[PET-OMat-S (machine-learned potential)] NbRu2In (space group #225): average volume per atom = 16.3 Å3/atom
[r2SCAN] ordered Zn0.5Cd0.5N6 (space group #1): density ρ = 2.723 g/cc, mean nearest-neighbour distance = 1.297 Å, length of lattice vector a = 5.580 Å, length of lattice vector b = 6.233 Å, avg. distance from Zn to its 4 NNs = 1.986 Å, avg. distance from Cd to its 4 NNs = 2.258 Å